Relaxed structures from a DFT study of these cases:
- (cyclopentadienyl)tris(dimethylamido)zirconium adsorbed on a full inhibitor layer of aniline (bound by aniline → C6H6N* + ½ H2; 2.7 per nm²) on bare W(110)
- the reaction [C6H5N]H* + ZrCp(NMe2)3 → [C6H5N]Zr(C5H5)(NMe2)2* + HNMe2 (ZrCp(NMe2)3 = (cyclopentadienyl)tris(dimethylamido)zirconium) at a full inhibitor layer of aniline (bound by aniline → C6H6N* + ½ H2; 2.7 per nm²) on bare W(110)
- the reaction ZrCp(NMe2)3 → C11H22N3Zr* + H* (by C-H scission; ZrCp(NMe2)3 = (cyclopentadienyl)tris(dimethylamido)zirconium) at a full inhibitor layer of aniline (bound by aniline → C6H6N* + ½ H2; 2.7 per nm²) on bare W(110)
- the reaction ZrCp(NMe2)3 → Zr(C5H5)(NMe2)2* + NMe2* (ZrCp(NMe2)3 = (cyclopentadienyl)tris(dimethylamido)zirconium) at a full inhibitor layer of aniline (bound by aniline → C6H6N* + ½ H2; 2.7 per nm²) on bare W(110)
- (cyclopentadienyl)tris(dimethylamido)zirconium adsorbed on a full inhibitor layer of aniline (bound by aniline → C6H6N* + ½ H2; 2.7 per nm²), less one molecule per cell, on bare W(110)
- the reaction ZrCp(NMe2)3 → C11H22N3Zr* + H* (by C-H scission; ZrCp(NMe2)3 = (cyclopentadienyl)tris(dimethylamido)zirconium) at a full inhibitor layer of aniline (bound by aniline → C6H6N* + ½ H2; 2.7 per nm²), less one molecule per cell, on bare W(110)

They can include metastable forms and reference structures, such as a clean host or a free molecule. Learned potentials proposed many of the starting structures, and made any amorphous part.

A slab (C35H47N7W84Zr), relaxed in r2SCAN+rVV10 with the first 42 atoms held:
174
Lattice="12.9382 0 0 -5.9863 11.47 0 0 0 30" pbc="T T F"
W 3.862 0.273 6
W 11.586 0.819 6
W 6.373 1.365 6
W 1.159 1.912 6
W 8.883 2.458 6
W 3.669 3.004 6
W -1.545 3.55 6
W 6.179 4.096 6
W 0.965 4.643 6
W 8.69 5.189 6
W 3.476 5.735 6
W -1.738 6.281 6
W 5.986 6.827 6
W 0.772 7.374 6
W 8.497 7.92 6
W 3.283 8.466 6
W -1.931 9.012 6
W 5.793 9.558 6
W 0.579 10.104 6
W -4.635 10.651 6
W 3.09 11.197 6
W 0 0 8.235
W 7.724 0.546 8.235
W 2.51 1.092 8.235
W 10.235 1.639 8.235
W 5.021 2.185 8.235
W -0.193 2.731 8.235
W 7.531 3.277 8.235
W 2.317 3.823 8.235
W 10.042 4.37 8.235
W 4.828 4.916 8.235
W -0.386 5.462 8.235
W 7.338 6.008 8.235
W 2.124 6.554 8.235
W -3.09 7.101 8.235
W 4.635 7.647 8.235
W -0.579 8.193 8.235
W 7.145 8.739 8.235
W 1.931 9.285 8.235
W -3.283 9.832 8.235
W 4.441 10.378 8.235
W -0.772 10.924 8.235
W 3.871 0.273 10.443
W 0.76 7.403 10.434
W 3.288 8.452 10.444
W 0.591 10.108 10.432
W 3.113 11.169 10.419
W 11.59 0.842 10.457
W 6.351 1.363 10.464
W 1.154 1.916 10.526
W 8.888 2.463 10.481
W 3.637 3.013 10.479
W -1.55 3.553 10.453
W 6.2 4.077 10.461
W 0.964 4.647 10.495
W 8.696 5.185 10.481
W 3.461 5.744 10.484
W -1.754 6.29 10.481
W 5.997 6.819 10.462
W 8.494 7.919 10.495
W -1.935 9.021 10.485
W 5.808 9.553 10.516
W -4.627 10.653 10.504
W 7.851 0.53 12.589
W 10.257 1.713 12.603
W 4.845 4.867 12.63
W -0.386 5.515 12.559
W -0.605 8.245 12.629
W -3.283 9.799 12.643
W 4.406 10.414 12.577
W 2.628 1.067 12.696
W 5.029 2.159 12.652
W -0.176 2.769 12.688
W 7.51 3.277 12.715
W 9.99 4.365 12.676
W 7.302 5.993 12.659
W 2.071 6.567 12.657
W -3.032 7.105 12.731
W 4.625 7.631 12.715
W 7.101 8.732 12.703
W 1.925 9.243 12.676
W -0.691 10.934 12.701
W 12.785 0.012 12.811
W 2.279 3.902 12.858
N 6.281 2.141 14.363
N 2.679 5.565 14.41
C 6.616 0.738 14.542
N 1.003 3.132 14.471
N 9.956 5.691 14.473
C 4.052 5.988 14.581
C -5.117 10.388 14.604
C -3.761 11.05 14.582
C 1.003 1.731 14.702
C 0.08 9.801 14.73
C 2.457 10.527 14.69
C 8.033 0.465 14.75
C 2.276 1.04 14.815
C 5.002 4.917 14.815
C 5.814 7.697 14.825
C -0.388 11.186 14.835
C 6.417 5.274 14.862
H 9.048 5.464 14.865
C 6.84 6.642 14.886
C 4.404 7.367 14.879
C 1.506 9.451 14.851
C -0.243 1.085 14.993
H -0.647 6.94 15.026
H 7.861 9.357 14.968
H 3.478 10.336 15.043
C 6.645 11.142 15.032
H -0.612 9.064 15.148
H -2.984 10.504 15.126
H 6.041 2.624 15.23
H 0.589 3.688 15.217
H 8.635 1.183 15.301
H 11.85 1.69 15.303
H 7.084 4.547 15.319
H 2.144 5.494 15.273
H 6.062 8.624 15.329
H 4.64 4.051 15.359
H 7.749 6.88 15.432
H 3.705 8.011 15.398
H 3.006 1.445 15.512
C -2.023 5.354 15.456
H 1.763 8.604 15.48
H 5.805 10.643 15.499
H -1.227 11.434 15.481
C -0.828 6.059 15.633
H 9.737 3.711 16.184
H -2.747 8.421 16.17
C 10.657 4.273 16.32
C 0.073 5.695 16.636
H 0.956 6.307 16.796
H 6.548 1.062 17.119
H -4.124 9.009 17.118
H 5.067 2.959 17.168
C -3.133 8.557 17.196
H -5.089 11.008 17.15
C -1.377 3.907 17.303
H -0.403 8.623 17.269
H 1.763 2.021 17.55
C -0.185 4.616 17.469
H -3.25 7.543 17.614
H -1.596 3.063 17.948
N -2.257 9.365 18.016
C 6.175 0.757 18.108
H 0.256 11.136 18.141
C -4.846 11.437 18.109
C 4.744 2.647 18.176
C -0.985 8.682 18.2
N 4.815 1.218 18.335
C 1.596 1.284 18.322
H 3.73 3.018 18.327
H 0.511 4.341 18.253
H -1.142 7.648 18.545
H 6.869 1.158 18.863
H 5.406 3.17 18.885
H -0.372 9.189 18.95
Zr -2.446 11.195 19.003
C -4.915 10.787 19.366
H 7.723 9.763 19.535
C 1.814 1.453 19.71
H 2.186 2.345 20.196
C 1.482 0.239 20.358
N -1.483 10.765 20.781
H -2.378 8.866 20.871
H 5.485 1.124 21.045
H 1.549 0.046 21.418
C -1.836 9.567 21.513
C 5.219 0.233 21.615
H -0.94 9.048 21.887
H 0.16 11.26 22.01
H -2.471 9.785 22.389
H 4.623 0.552 22.486

A slab (C35H47N7W84Zr), relaxed in r2SCAN+rVV10 with the first 42 atoms held:
174
Lattice="12.9382 0 0 -5.9863 11.47 0 0 0 30" pbc="T T F"
W 3.862 0.273 6
W 11.586 0.819 6
W 6.373 1.365 6
W 1.159 1.912 6
W 8.883 2.458 6
W 3.669 3.004 6
W -1.545 3.55 6
W 6.179 4.096 6
W 0.965 4.643 6
W 8.69 5.189 6
W 3.476 5.735 6
W -1.738 6.281 6
W 5.986 6.827 6
W 0.772 7.374 6
W 8.497 7.92 6
W 3.283 8.466 6
W -1.931 9.012 6
W 5.793 9.558 6
W 0.579 10.104 6
W -4.635 10.651 6
W 3.09 11.197 6
W 0 0 8.235
W 7.724 0.546 8.235
W 2.51 1.092 8.235
W 10.235 1.639 8.235
W 5.021 2.185 8.235
W -0.193 2.731 8.235
W 7.531 3.277 8.235
W 2.317 3.823 8.235
W 10.042 4.37 8.235
W 4.828 4.916 8.235
W -0.386 5.462 8.235
W 7.338 6.008 8.235
W 2.124 6.554 8.235
W -3.09 7.101 8.235
W 4.635 7.647 8.235
W -0.579 8.193 8.235
W 7.145 8.739 8.235
W 1.931 9.285 8.235
W -3.283 9.832 8.235
W 4.441 10.378 8.235
W -0.772 10.924 8.235
W 3.87 0.272 10.444
W 0.76 7.403 10.433
W 3.287 8.452 10.444
W 0.59 10.107 10.432
W 3.114 11.17 10.42
W 11.591 0.84 10.46
W 6.351 1.362 10.464
W 1.153 1.915 10.527
W 8.889 2.464 10.48
W 3.637 3.012 10.48
W -1.55 3.553 10.453
W 6.2 4.078 10.46
W 0.963 4.646 10.495
W 8.696 5.185 10.479
W 3.46 5.743 10.486
W -1.754 6.29 10.479
W 5.996 6.818 10.462
W 8.493 7.92 10.494
W -1.935 9.021 10.485
W 5.808 9.553 10.517
W -4.628 10.653 10.505
W 7.854 0.53 12.588
W 10.258 1.715 12.604
W 5.029 2.157 12.648
W 4.846 4.864 12.633
W -0.387 5.516 12.556
W -0.601 8.245 12.628
W -3.282 9.802 12.646
W 4.407 10.415 12.578
W 2.63 1.067 12.699
W -0.178 2.769 12.687
W 7.514 3.279 12.711
W 9.991 4.369 12.677
W 7.3 5.993 12.659
W 2.071 6.566 12.657
W -3.038 7.109 12.723
W 4.623 7.627 12.717
W 7.099 8.737 12.699
W 1.924 9.244 12.675
W -0.691 10.93 12.702
W 12.789 0.012 12.825
W 2.274 3.904 12.862
N 6.303 2.156 14.346
N 2.667 5.566 14.415
N 0.995 3.127 14.47
N -2.972 5.703 14.465
C 6.635 0.756 14.55
C 4.044 5.98 14.585
C -5.092 10.383 14.62
C -3.744 11.054 14.588
C 1.004 1.724 14.692
C 2.468 10.536 14.681
C 8.049 0.476 14.751
C 2.283 1.044 14.816
C 4.986 4.902 14.821
C 5.819 7.679 14.813
C 0.088 9.821 14.754
C -0.374 11.207 14.838
C 6.403 5.251 14.852
H 9.069 5.464 14.874
C 6.839 6.617 14.872
C 4.406 7.358 14.88
C 1.513 9.465 14.853
C -0.233 1.069 15.009
H -0.76 7.119 15.037
H 7.892 9.354 14.987
H 3.492 10.341 15.026
H -2.963 10.516 15.133
C 6.673 11.128 15.06
H 6.064 2.657 15.201
H 0.581 3.677 15.221
H -0.601 9.097 15.19
H 8.663 1.193 15.29
H 11.856 1.669 15.318
H 7.072 4.521 15.3
H 2.126 5.514 15.277
H 6.076 8.606 15.313
H 4.624 4.04 15.375
C -1.987 5.418 15.441
H 7.746 6.844 15.426
H 3.715 8.009 15.402
H 3.003 1.455 15.518
H 1.776 8.616 15.476
H 5.832 10.62 15.514
H -1.226 11.456 15.465
C -0.854 6.216 15.626
H 9.903 3.684 16.156
H -2.98 8.475 16.19
C -2.159 4.313 16.295
C 0.079 5.916 16.621
H 5.239 1.888 16.8
H 0.917 6.589 16.777
H 7.587 8.488 16.959
C -2.689 8.645 17.243
H -1.75 9.209 17.233
C -1.228 4.014 17.275
H 1.466 2.049 17.354
C -0.093 4.812 17.444
H 0.276 11.243 17.424
H 3.757 2.436 17.593
H -2.479 7.654 17.676
H 6.808 11.43 17.735
C 4.693 1.902 17.756
H -1.375 3.151 17.916
C 7.987 8.607 17.978
N -3.714 9.349 17.987
N 4.467 0.56 18.239
H 0.624 4.58 18.222
C 1.276 1.568 18.303
H 8.128 7.59 18.377
C -0.24 11.348 18.39
C 0.416 0.467 18.506
H 5.307 2.492 18.457
H 7.223 9.098 18.58
H -0.374 10.35 18.814
Zr -3.192 11.061 19.019
H 6.417 0.435 19.063
C 1.848 1.915 19.552
H 2.561 2.707 19.729
C 0.461 0.124 19.877
H -3.019 8.185 20.4
H 6.879 10.784 20.353
C 1.345 1.022 20.525
N -2.346 10.147 20.665
C -2.508 8.795 21.146
H 4.467 0.522 21.241
H -1.534 8.329 21.36
H 1.597 1.015 21.575
C -1.643 10.973 21.623
H -0.637 10.579 21.831
H -3.091 8.754 22.081
H -2.173 11.038 22.587

A slab (C35H47N7W84Zr), relaxed in r2SCAN+rVV10 with the first 42 atoms held:
174
Lattice="12.9382 0 0 -5.9863 11.47 0 0 0 30" pbc="T T F"
W 3.862 0.273 6
W 11.586 0.819 6
W 6.373 1.365 6
W 1.159 1.912 6
W 8.883 2.458 6
W 3.669 3.004 6
W -1.545 3.55 6
W 6.179 4.096 6
W 0.965 4.643 6
W 8.69 5.189 6
W 3.476 5.735 6
W -1.738 6.281 6
W 5.986 6.827 6
W 0.772 7.374 6
W 8.497 7.92 6
W 3.283 8.466 6
W -1.931 9.012 6
W 5.793 9.558 6
W 0.579 10.104 6
W -4.635 10.651 6
W 3.09 11.197 6
W 0 0 8.235
W 7.724 0.546 8.235
W 2.51 1.092 8.235
W 10.235 1.639 8.235
W 5.021 2.185 8.235
W -0.193 2.731 8.235
W 7.531 3.277 8.235
W 2.317 3.823 8.235
W 10.042 4.37 8.235
W 4.828 4.916 8.235
W -0.386 5.462 8.235
W 7.338 6.008 8.235
W 2.124 6.554 8.235
W -3.09 7.101 8.235
W 4.635 7.647 8.235
W -0.579 8.193 8.235
W 7.145 8.739 8.235
W 1.931 9.285 8.235
W -3.283 9.832 8.235
W 4.441 10.378 8.235
W -0.772 10.924 8.235
W 11.597 0.84 10.441
W -1.55 3.574 10.433
W 0.755 7.388 10.438
W 3.287 8.444 10.43
W 0.589 10.103 10.427
W 3.113 11.169 10.421
W 3.87 0.267 10.456
W 6.365 1.375 10.477
W 1.163 1.931 10.489
W 8.89 2.467 10.485
W 3.651 3.011 10.485
W 6.206 4.078 10.469
W 0.965 4.644 10.486
W 8.688 5.185 10.519
W 3.458 5.739 10.48
W -1.763 6.283 10.48
W 5.996 6.819 10.48
W 8.482 7.925 10.502
W -1.932 9.009 10.483
W 5.797 9.547 10.501
W -4.629 10.649 10.472
W 7.87 0.524 12.605
W 10.296 1.654 12.561
W 4.825 4.825 12.626
W -0.459 5.501 12.606
W 2.077 6.549 12.631
W -0.572 8.234 12.62
W 1.94 9.227 12.645
W 4.406 10.383 12.568
W 12.88 0.08 12.652
W 2.61 1.088 12.676
W 5.061 2.142 12.672
W -0.193 2.799 12.654
W 10.029 4.357 12.713
W 7.297 6.053 12.711
W 4.62 7.624 12.733
W -3.345 9.848 12.692
W -0.667 10.934 12.691
W 7.566 3.212 12.821
W -3.07 7.061 12.835
W 7.115 8.782 12.754
W 2.227 3.874 12.863
H -2.265 8.565 13.639
N 6.251 2.042 14.423
N 0.98 2.787 14.449
N 2.521 5.596 14.44
N 8.947 3.916 14.525
C 6.616 0.643 14.557
C 1.131 1.353 14.609
C 3.91 5.954 14.591
C 0.114 9.692 14.649
C 6.198 5.055 14.69
H -0.233 6.24 14.696
C -4.657 9.93 14.732
C 2.478 10.453 14.68
C 8.029 0.377 14.764
C 4.77 4.812 14.776
H 8.546 4.809 14.794
C 5.839 7.493 14.834
C 1.543 9.363 14.807
C 6.988 10.604 14.831
C -3.453 10.79 14.756
C -0.367 11.077 14.81
C -0.039 0.548 14.853
C 2.438 0.79 14.853
C 6.787 6.366 14.879
C 4.398 7.294 14.895
H 3.503 10.278 15.036
H 11.17 2.661 15.12
H 6.781 4.227 15.051
H -0.558 8.918 15.054
H 11.988 1.004 15.185
C -2.924 6.881 15.212
H 8.618 1.07 15.341
H 6.024 2.488 15.313
H 0.707 3.271 15.303
H 4.384 3.964 15.336
H 1.957 5.676 15.284
H -4.549 9.044 15.346
H 6.143 10.09 15.271
H -2.659 10.332 15.336
H 3.77 8.002 15.424
H 6.186 8.371 15.362
H 1.798 8.494 15.404
H 3.124 1.342 15.489
H 9.612 5.901 15.492
H -3.649 7.637 15.529
H -1.196 11.321 15.463
H 7.599 6.454 15.6
C 9.228 3.23 15.734
C -0.705 6.107 15.732
H -1.087 5.074 15.771
C 10.438 2.565 15.921
N -1.701 7.099 15.959
H 0.124 6.212 16.444
H 7.394 3.802 16.728
C 8.314 3.232 16.8
C 10.697 1.855 17.091
H -0.787 9.852 17.131
H 11.648 1.35 17.218
H 0.943 9.637 17.346
H 7.47 9.72 17.334
H 7.791 7.992 17.516
H -2.242 4.576 17.641
H -3.743 11.327 17.656
C 8.008 8.976 17.94
C -0.01 9.687 17.89
C 8.571 2.522 17.963
Zr -2.062 7.739 17.965
N -3.509 9.252 17.959
C 9.756 1.811 18.111
H 8.392 5.812 18.184
C -2.404 5.278 18.443
C -3.301 10.623 18.379
H 0.011 10.585 18.527
H -2.241 10.863 18.469
C 9.313 5.933 18.734
N -0.278 8.484 18.652
H 7.843 2.539 18.766
H 9.958 1.261 19.021
H 7.567 9.012 18.951
H 1.739 8.121 19.133
H -0.413 5.4 19.418
C -1.449 5.706 19.386
H -3.77 10.824 19.356
C 0.76 8.242 19.621
C -3.425 6.756 19.868
H 0.557 7.341 20.198
C -2.078 6.625 20.264
H 8.774 7.393 20.33
H 0.856 9.082 20.325
H -1.609 7.146 21.085

A slab (C35H47N7W84Zr), relaxed in r2SCAN+rVV10 with the first 42 atoms held:
174
Lattice="12.9382 0 0 -5.9863 11.47 0 0 0 30" pbc="T T F"
W 3.862 0.273 6
W 11.586 0.819 6
W 6.373 1.365 6
W 1.159 1.912 6
W 8.883 2.458 6
W 3.669 3.004 6
W -1.545 3.55 6
W 6.179 4.096 6
W 0.965 4.643 6
W 8.69 5.189 6
W 3.476 5.735 6
W -1.738 6.281 6
W 5.986 6.827 6
W 0.772 7.374 6
W 8.497 7.92 6
W 3.283 8.466 6
W -1.931 9.012 6
W 5.793 9.558 6
W 0.579 10.104 6
W -4.635 10.651 6
W 3.09 11.197 6
W 0 0 8.235
W 7.724 0.546 8.235
W 2.51 1.092 8.235
W 10.235 1.639 8.235
W 5.021 2.185 8.235
W -0.193 2.731 8.235
W 7.531 3.277 8.235
W 2.317 3.823 8.235
W 10.042 4.37 8.235
W 4.828 4.916 8.235
W -0.386 5.462 8.235
W 7.338 6.008 8.235
W 2.124 6.554 8.235
W -3.09 7.101 8.235
W 4.635 7.647 8.235
W -0.579 8.193 8.235
W 7.145 8.739 8.235
W 1.931 9.285 8.235
W -3.283 9.832 8.235
W 4.441 10.378 8.235
W -0.772 10.924 8.235
W 3.875 0.276 10.439
W -1.546 3.554 10.438
W 0.755 7.396 10.431
W 3.286 8.448 10.432
W 0.591 10.111 10.425
W 3.11 11.172 10.42
W 11.596 0.837 10.451
W 6.367 1.378 10.483
W 1.159 1.916 10.52
W 8.886 2.468 10.495
W 3.646 3.014 10.484
W 6.202 4.081 10.472
W 0.963 4.637 10.483
W 8.691 5.185 10.524
W 3.458 5.742 10.477
W -1.761 6.274 10.479
W 5.992 6.81 10.473
W 8.494 7.903 10.497
W -1.932 9.012 10.485
W 5.802 9.547 10.5
W -4.623 10.653 10.49
W 7.857 0.524 12.629
W 10.282 1.658 12.561
W 4.823 4.852 12.643
W -0.444 5.471 12.557
W 2.063 6.562 12.624
W -0.581 8.268 12.607
W 1.929 9.245 12.645
W -3.277 9.829 12.633
W 4.402 10.4 12.58
W 2.627 1.067 12.706
W 5.039 2.159 12.661
W -0.187 2.779 12.68
W 10.011 4.347 12.711
W 7.269 6.06 12.703
W 4.604 7.636 12.714
W 7.087 8.758 12.66
W -0.693 10.932 12.686
W 12.803 0.021 12.778
W 7.569 3.239 12.833
W 2.241 3.909 12.862
W -3.081 7.178 12.868
H -1.336 6.831 13.604
N 6.206 2.103 14.416
N 2.499 5.625 14.434
N 1 3.06 14.464
C 6.539 0.701 14.573
N 8.93 3.992 14.561
C 3.876 6.01 14.594
C -5.106 10.319 14.57
C -3.749 10.979 14.584
C 1.022 1.647 14.664
H -3.378 6.5 14.712
C -0.031 9.767 14.711
C 2.358 10.471 14.707
C 7.947 0.407 14.789
C 2.292 0.97 14.83
C 4.759 4.888 14.801
H 8.519 4.885 14.814
C 6.177 5.174 14.754
C 1.397 9.399 14.819
C -0.465 11.158 14.831
C -0.226 0.996 14.942
C 6.714 6.51 14.888
C 4.315 7.359 14.903
C 5.734 7.613 14.859
H 7.835 9.292 14.936
C 6.658 11.062 14.988
C -3.08 7.593 15.054
H -0.738 9.053 15.136
H 3.369 10.269 15.078
H -2.99 10.417 15.142
H 11.852 1.572 15.226
H 6.786 4.382 15.152
H 5.903 2.555 15.279
H -1.588 3.427 15.346
H 0.66 3.596 15.259
H 1.933 5.678 15.279
H 6.041 8.531 15.345
H 8.546 1.094 15.37
H 4.382 4.04 15.367
H -0.274 7.063 15.364
H -3.996 8.081 15.387
H 3.637 8.065 15.364
H 1.639 8.536 15.434
H 5.79 10.562 15.398
H -1.349 11.429 15.398
H 2.997 1.377 15.551
H 7.541 6.633 15.586
C 9.288 3.383 15.801
H -1.298 5.687 15.782
C 10.626 3.135 16.1
C -1.033 6.714 16.081
N -2.204 7.564 16.14
H 7.293 3.319 16.628
C 8.339 3.101 16.796
H -0.56 6.675 17.069
H -1.321 10.058 17.158
C 11.004 2.555 17.31
H 6.775 9.993 17.264
H 1.535 0.149 17.416
H -0.884 2.361 17.506
H 0.358 9.75 17.564
H 7.066 8.306 17.7
H 10.227 5.004 17.792
C 8.715 2.532 18.004
H 7.794 6.079 18.046
C 7.287 9.338 17.979
N -4.225 9.6 17.982
C -0.623 9.977 18.005
Zr -2.755 8.145 18.139
C -3.995 11.015 18.213
H -2.93 11.25 18.237
C 10.049 2.236 18.264
H -0.57 10.975 18.467
C 9.917 5.679 18.573
H 7.957 2.322 18.749
C 8.631 6.255 18.709
N -1.06 8.96 18.942
H 6.835 9.53 18.966
H 10.34 1.789 19.207
H -4.432 11.343 19.169
C -2.219 6.157 19.63
H 0.873 8.542 19.67
H -1.179 5.916 19.793
C 8.637 7.082 19.857
C -0.131 8.811 20.032
H 7.809 7.67 20.222
C -3.009 7.031 20.42
H -0.026 9.747 20.6
H -0.461 8.036 20.723
H -2.682 7.574 21.294

A slab (C35H47N7W84Zr), relaxed in r2SCAN+rVV10 with the first 42 atoms held:
174
Lattice="12.9382 0 0 -5.9863 11.47 0 0 0 30" pbc="T T F"
W 3.862 0.273 6
W 11.586 0.819 6
W 6.373 1.365 6
W 1.159 1.912 6
W 8.883 2.458 6
W 3.669 3.004 6
W -1.545 3.55 6
W 6.179 4.096 6
W 0.965 4.643 6
W 8.69 5.189 6
W 3.476 5.735 6
W -1.738 6.281 6
W 5.986 6.827 6
W 0.772 7.374 6
W 8.497 7.92 6
W 3.283 8.466 6
W -1.931 9.012 6
W 5.793 9.558 6
W 0.579 10.104 6
W -4.635 10.651 6
W 3.09 11.197 6
W 0 0 8.235
W 7.724 0.546 8.235
W 2.51 1.092 8.235
W 10.235 1.639 8.235
W 5.021 2.185 8.235
W -0.193 2.731 8.235
W 7.531 3.277 8.235
W 2.317 3.823 8.235
W 10.042 4.37 8.235
W 4.828 4.916 8.235
W -0.386 5.462 8.235
W 7.338 6.008 8.235
W 2.124 6.554 8.235
W -3.09 7.101 8.235
W 4.635 7.647 8.235
W -0.579 8.193 8.235
W 7.145 8.739 8.235
W 1.931 9.285 8.235
W -3.283 9.832 8.235
W 4.441 10.378 8.235
W -0.772 10.924 8.235
W 3.284 8.455 10.433
W 0.587 10.104 10.436
W 3.116 11.17 10.418
W 3.869 0.255 10.458
W 11.589 0.844 10.458
W 6.354 1.361 10.46
W 1.153 1.921 10.488
W 8.898 2.469 10.474
W 3.651 3.001 10.472
W -1.55 3.58 10.466
W 6.211 4.077 10.451
W 0.965 4.641 10.492
W 8.694 5.19 10.481
W 3.463 5.74 10.472
W -1.757 6.286 10.494
W 5.999 6.831 10.478
W 0.755 7.375 10.457
W 8.487 7.93 10.504
W -1.926 9.015 10.472
W 5.799 9.553 10.506
W -4.632 10.643 10.493
W 7.854 0.543 12.555
W 10.254 1.729 12.623
W 4.846 4.845 12.601
W 2.1 6.548 12.626
W -0.616 8.226 12.615
W 4.399 10.411 12.568
W 12.873 0.064 12.688
W 2.627 1.07 12.661
W 5.066 2.146 12.651
W -0.204 2.788 12.654
W 7.516 3.285 12.707
W 9.978 4.365 12.709
W -0.364 5.491 12.738
W 7.28 6.024 12.674
W -3.08 7.135 12.698
W 4.603 7.649 12.709
W 1.915 9.237 12.671
W -3.325 9.784 12.731
W -0.692 10.912 12.716
W 2.291 3.816 12.785
W 7.115 8.767 12.785
N 6.373 2.209 14.36
N 1.106 2.748 14.355
N 2.591 5.428 14.359
N 9.944 5.729 14.432
C 6.749 0.828 14.557
C 1.201 1.321 14.563
C 3.942 5.876 14.569
H -2.005 5.988 14.598
C 2.561 10.594 14.564
C 8.167 0.545 14.704
C 2.51 0.745 14.826
C 4.915 4.835 14.773
C 6.316 5.23 14.77
C 1.603 9.525 14.828
C -4.639 9.919 14.813
C 0.177 9.905 14.804
C -3.401 10.736 14.789
C 0.012 0.579 14.898
C 6.698 6.61 14.85
C 4.258 7.262 14.871
C 5.65 7.632 14.865
H 3.604 10.39 14.876
C 7.025 10.636 14.918
C -0.253 11.288 14.857
N -0.304 5.524 14.987
H 0.49 7.435 15.062
H 8.823 1.234 15.234
H 6.114 2.691 15.222
H 0.943 3.269 15.209
H 7.011 4.526 15.203
H 2.008 5.4 15.191
H 12.074 1.095 15.269
H 4.597 3.927 15.273
H -0.513 9.192 15.254
H 7.586 6.837 15.421
H 3.523 7.892 15.355
H 5.889 8.53 15.413
H -4.571 9.014 15.413
H 6.18 10.147 15.377
H -2.594 10.298 15.372
H 4.882 0.105 15.464
H 3.175 1.309 15.479
H -1.155 3.654 15.467
H 1.899 8.739 15.518
H 8.942 3.573 15.646
C 9.429 5.648 15.741
C 0.1 6.652 15.706
C -0.698 4.518 15.951
H -3.026 7.693 16.163
C 8.945 4.454 16.285
H 1.048 6.364 16.391
H -0.632 7.031 16.439
H 0.186 4.186 16.547
C -3.425 6.772 16.581
H -1.398 4.915 16.695
H 3.032 4.043 16.819
H 4.766 6.048 17.221
H 3.835 9.747 17.181
H 1.447 10.008 17.327
C 8.498 4.403 17.599
C 3.193 4.564 17.751
C 9.066 6.719 17.893
H 8.114 3.468 17.994
C 4.129 5.605 17.974
H 4.644 8.394 17.989
C 3.823 9.106 18.073
N 2.557 8.421 18.185
H 0.474 8.825 18.189
C 1.438 9.358 18.209
C 8.539 5.535 18.408
Zr 1.785 6.562 18.375
H -3.826 7.61 18.51
H -0.286 4.537 18.852
H 4.004 9.755 18.942
C 2.56 4.275 18.989
H 1.45 9.984 19.112
H 1.805 3.521 19.152
H -1.735 5.427 19.29
C 4.044 5.981 19.331
H 8.176 5.492 19.428
N 0.063 6.515 19.498
C -0.682 5.27 19.559
H 4.615 6.762 19.81
C 3.076 5.157 19.966
H -1.504 7.751 20.185
C -0.469 7.479 20.437
H 0.129 8.392 20.447
H -0.648 4.825 20.566
H 2.79 5.194 21.006
H -0.477 7.074 21.459
